Q: What does PBEsol give for a neutral Ge vacancy defect in ordered Ge<sub>0.125</sub>Si<sub>0.875</sub> (R3, #146) (32-site supercell)?
A: The average outward relaxation of the first-neighbor shell around the defect is -0.465 angstrom and the largest displacement of a host atom is 1.187 angstrom.

Q: What does r2SCAN give for a neutral S vacancy defect in marcasite ferrous disulfide (24-site supercell)?
A: The average outward relaxation of the first-neighbor shell around the defect is -0.009 angstrom and the largest displacement of a host atom is 0.238 angstrom.

Q: What does PBEsol give for a neutral Hg vacancy in Cd2HgS3 (I-4m2) (under +1% of biaxial strain in the (001) plane, 30-atom cell)?
A: The average outward relaxation of the first-neighbor shell around the defect is -0.147 angstrom and the largest displacement of a host atom is 0.162 angstrom.

Task: estimate the rev-vdW-DF2 result for a neutral Bi-on-Sb antisite (site 1 of 2) in GeBi2Sb2Te7 (P3m1) (36-atom cell).
Answer: average outward relaxation of the first-neighbor shell around the defect 0.050 angstrom and largest displacement of a host atom 0.067 angstrom

Task: estimate the PBE result for a neutral W vacancy defect in W<sub>2</sub>C (tungsten hemicarbide) (P-31m, #162) (27-site supercell).
Answer: average outward relaxation of the first-neighbor shell around the defect -0.062 angstrom and largest displacement of a host atom 0.114 angstrom

Q: What does r2SCAN give for a neutral Ti vacancy defect in HfZr<sub>2</sub>Ti<sub>2</sub>N<sub>5</sub> (C2/m, #12) (30-site supercell)?
A: The average outward relaxation of the first-neighbor shell around the defect is 0.129 angstrom and the largest displacement of a host atom is 0.167 angstrom.

Task: estimate the LDA result for a neutral Bi antisite on the Pt site in half-Heusler LuPtBi (F-43m, #216) (24-site supercell).
Answer: average outward relaxation of the first-neighbor shell around the defect 0.213 angstrom and largest displacement of a host atom 0.247 angstrom

Q: What does PBEsol give for a neutral Al-on-Sb antisite in In2Al2As3Sb (R3m) (32-atom cell)?
A: The average outward relaxation of the first-neighbor shell around the defect is -0.106 angstrom and the largest displacement of a host atom is 0.211 angstrom.

Task: estimate the PBEsol result for a neutral N vacancy (next to 4 Nb and 2 Ta) in TaNb3N4 (P-6m2) (24-atom cell).
Answer: average outward relaxation of the first-neighbor shell around the defect 0.015 angstrom and largest displacement of a host atom 0.016 angstrom

Task: estimate the PBE result for a neutral Al vacancy defect (site 2 of 2) in InGa<sub>3</sub>Al<sub>2</sub>P<sub>6</sub> (P1, #1) (24-site supercell).
Answer: average outward relaxation of the first-neighbor shell around the defect -0.053 angstrom and largest displacement of a host atom 0.370 angstrom

Q: What does PBE give for a neutral Sn vacancy defect (site 1 of 2) in CdZnSn<sub>2</sub>O<sub>6</sub> (R3, #146) (40-site supercell)?
A: The average outward relaxation of the first-neighbor shell around the defect is 0.218 angstrom and the largest displacement of a host atom is 0.353 angstrom.

Q: What does PBEsol give for a neutral Mg vacancy defect (site 2 of 2) in Mg<sub>2</sub>SnSiN<sub>4</sub> (I-4, #82) (32-site supercell)?
A: The average outward relaxation of the first-neighbor shell around the defect is 0.198 angstrom and the largest displacement of a host atom is 0.200 angstrom.

Q: What does r2SCAN give for a neutral Bi vacancy in CoBi (P63/mmc) (32-atom cell)?
A: The average outward relaxation of the first-neighbor shell around the defect is 0.049 angstrom and the largest displacement of a host atom is 0.098 angstrom.

Q: What does PBE+D3(BJ) give for a neutral Bi vacancy defect (site 3 of 8) in ordered Bi<sub>2</sub>Se<sub>1.5</sub>Te<sub>1.5</sub> (Pm, #6) (40-site supercell)?
A: The average outward relaxation of the first-neighbor shell around the defect is -0.008 angstrom and the largest displacement of a host atom is 0.916 angstrom.

Task: estimate the rVV10 result for a neutral Cl vacancy defect (site 1 of 3) in PaCl<sub>5</sub> (protactinium(V) chloride) (C2/c, #15) (36-site supercell).
Answer: average outward relaxation of the first-neighbor shell around the defect 0.310 angstrom and largest displacement of a host atom 0.835 angstrom

Q: What does PBEsol give for a neutral Zn vacancy in ZnS (P42/mnm) (32-atom cell)?
A: The average outward relaxation of the first-neighbor shell around the defect is -0.064 angstrom and the largest displacement of a host atom is 0.125 angstrom.